First-principles data

We ran r²SCAN, Reuss's bound at 300 K on Y3CuTe5 [Cmcm] and found that its bulk modulus (Reuss bound) at 300 K calculated with r²SCAN is 29.9 GPa. We ran r²SCAN+rVV10, Reuss's bound at 300 K on Bi2Nd3Na5O10 [P-1] and found that its bulk modulus (Reuss bound) at 300 K calculated with r²SCAN is 54.0 GPa.